Calculations on MoOCl adsorbed on Mo/Si-terminated tetragonal MoSi2(110) with detailed balance with unit sticking on RPBE//rev-vdW-DF2 (remark: the same calculation in rev-vdW-DF2 missed its lab check on binding energies) yield a log10 of the desorption rate constant in s⁻¹ (200 °C) of -23.9, a log10 of the desorption rate constant in s⁻¹ (300 °C) of -16.5 and a log10 of the desorption rate constant in s⁻¹ (400 °C) of -11.3. Calculations on cyclo[C(CCH)CHCHCHCHCH] adsorbed on Mo(110) with detailed balance with unit sticking on RPBE//rev-vdW-DF2 (remark: the same calculation in rev-vdW-DF2 missed its lab check on binding energies) yield a log10 of the desorption rate constant in s⁻¹ (200 °C) of -18.4, a log10 of the desorption rate constant in s⁻¹ (300 °C) of -11.8 and a log10 of the desorption rate constant in s⁻¹ (400 °C) of -7.2. With detailed balance with unit sticking on rev-vdW-DF2, we obtain for CH<sub>3</sub>CHCH<sub>2</sub> adsorption on Ru/Si-terminated CsCl-type RuSi(110) (remark: this method missed its lab check on binding energies) a log10 of the desorption rate constant in s⁻¹ (200 °C) of 8.2, a log10 of the desorption rate constant in s⁻¹ (300 °C) of 9.7 and a log10 of the desorption rate constant in s⁻¹ (400 °C) of 10.8. With detailed balance with unit sticking on optB88-vdW//rev-vdW-DF2, we obtain for adsorbed NO on Si-terminated Mo<sub>3</sub>Si(110) (remark: the same calculation in rev-vdW-DF2 missed its lab check on binding energies) a log10 of the desorption rate constant in s⁻¹ (200 °C) of -7.8, a log10 of the desorption rate constant in s⁻¹ (300 °C) of -3.7 and a log10 of the desorption rate constant in s⁻¹ (400 °C) of -0.8. Calculations on H2 adsorbed on Ru(10-11) with detailed balance with unit sticking on r2SCAN+rVV10//rev-vdW-DF2 (remark: the same calculation in rev-vdW-DF2 missed its lab check on binding energies; some starts fell apart, so it may be short-lived) yield a log10 of the desorption rate constant in s⁻¹ (200 °C) of 7.4, a log10 of the desorption rate constant in s⁻¹ (300 °C) of 8.6 and a log10 of the desorption rate constant in s⁻¹ (400 °C) of 9.4. Calculations on SiCl<sub>3</sub>I/NiSi(111) with mixed Ni/Si termination with detailed balance with unit sticking on rev-vdW-DF2 (remark: this method missed its lab check on binding energies) yield a log10 of the desorption rate constant in s⁻¹ (200 °C) of 11.2, a log10 of the desorption rate constant in s⁻¹ (300 °C) of 12.1 and a log10 of the desorption rate constant in s⁻¹ (400 °C) of 12.6. Calculations on SiH<sub>3</sub>OC(CH<sub>3</sub>)(CHC(CH<sub>3</sub>)(O))(ads) on Pt(111) with detailed balance with unit sticking on rev-vdW-DF2 (remark: this method missed its lab check on binding energies; a lower, chelated state may have been missed) yield a log10 of the desorption rate constant in s⁻¹ (200 °C) of 5.3, a log10 of the desorption rate constant in s⁻¹ (300 °C) of 7.4 and a log10 of the desorption rate constant in s⁻¹ (400 °C) of 9.0. Calculations on H<sub>2</sub>O/RhAl(110) with mixed Al/Rh termination with detailed balance with unit sticking on r2SCAN+rVV10//rev-vdW-DF2 (remark: the same calculation in rev-vdW-DF2 missed its lab check on binding energies) yield a log10 of the desorption rate constant in s⁻¹ (200 °C) of 9.4, a log10 of the desorption rate constant in s⁻¹ (300 °C) of 10.3 and a log10 of the desorption rate constant in s⁻¹ (400 °C) of 10.9. Calculations on CH<sub>3</sub>CH(CH<sub>3</sub>)OH on the Si-terminated C49-TiSi<sub>2</sub>(021) surface (a < c < b) with detailed balance with unit sticking on r2SCAN+rVV10//rev-vdW-DF2 (remark: the same calculation in rev-vdW-DF2 missed its lab check on binding energies) yield a log10 of the desorption rate constant in s⁻¹ (200 °C) of 9.5, a log10 of the desorption rate constant in s⁻¹ (300 °C) of 10.7 and a log10 of the desorption rate constant in s⁻¹ (400 °C) of 11.5. With detailed balance with unit sticking on rev-vdW-DF2, we obtain for SiBr<sub>2</sub> on Si-terminated tetragonal WSi<sub>2</sub>(112) (remark: this method missed its lab check on binding energies) a log10 of the desorption rate constant in s⁻¹ (200 °C) of -6.1, a log10 of the desorption rate constant in s⁻¹ (300 °C) of -2.1 and a log10 of the desorption rate constant in s⁻¹ (400 °C) of 0.7. Calculations on Al(N(CH3)2)2(Me-amd) adsorbed on Al-terminated θ-CuAl2(001) (Me-amd: N,N'-dimethylacetamidinate) with detailed balance with unit sticking on r2SCAN+rVV10//rev-vdW-DF2 (remark: the same calculation in rev-vdW-DF2 missed its lab check on binding energies) yield a log10 of the desorption rate constant in s⁻¹ (200 °C) of -5.9, a log10 of the desorption rate constant in s⁻¹ (300 °C) of -0.7 and a log10 of the desorption rate constant in s⁻¹ (400 °C) of 2.9. With detailed balance with unit sticking on rev-vdW-DF2, we obtain for adsorbed SiCl<sub>4</sub> on the Si-terminated (011) surface of MnP-type RhSi (axis convention b < a < c) (remark: this method missed its lab check on binding energies) a log10 of the desorption rate constant in s⁻¹ (200 °C) of 11.7, a log10 of the desorption rate constant in s⁻¹ (300 °C) of 12.3 and a log10 of the desorption rate constant in s⁻¹ (400 °C) of 12.6. With detailed balance with unit sticking on r2SCAN+rVV10//rev-vdW-DF2, we obtain for adsorbed NbI<sub>4</sub> on Si-terminated NbSi<sub>2</sub>(10-12) (remark: the same calculation in rev-vdW-DF2 missed its lab check on binding energies; the surface itself rearranges) a log10 of the desorption rate constant in s⁻¹ (200 °C) of -27.6, a log10 of the desorption rate constant in s⁻¹ (300 °C) of -19.6 and a log10 of the desorption rate constant in s⁻¹ (400 °C) of -14.0. With detailed balance with unit sticking on r2SCAN+rVV10//rev-vdW-DF2, we obtain for BH<sub>2</sub>N(CH<sub>3</sub>)<sub>2</sub>/W(110) (remark: the same calculation in rev-vdW-DF2 missed its lab check on binding energies) a log10 of the desorption rate constant in s⁻¹ (200 °C) of -14.9, a log10 of the desorption rate constant in s⁻¹ (300 °C) of -9.1 and a log10 of the desorption rate constant in s⁻¹ (400 °C) of -5.1. Calculations on adsorbed HN(CH<sub>3</sub>)<sub>2</sub> on Al-terminated Al<sub>3</sub>Ti(110) with detailed balance with unit sticking on r2SCAN+rVV10//rev-vdW-DF2 (remark: the same calculation in rev-vdW-DF2 missed its lab check on binding energies) yield a log10 of the desorption rate constant in s⁻¹ (200 °C) of 4.6, a log10 of the desorption rate constant in s⁻¹ (300 °C) of 6.7 and a log10 of the desorption rate constant in s⁻¹ (400 °C) of 8.1. Calculations on Al(acac)(CH<sub>3</sub>)<sub>2</sub>* on Co(0001) (acac: acetylacetonate) with detailed balance with unit sticking on r2SCAN+rVV10//rev-vdW-DF2 (remark: the same calculation in rev-vdW-DF2 missed its lab check on binding energies) yield a log10 of the desorption rate constant in s⁻¹ (200 °C) of 4.0, a log10 of the desorption rate constant in s⁻¹ (300 °C) of 6.9 and a log10 of the desorption rate constant in s⁻¹ (400 °C) of 8.8.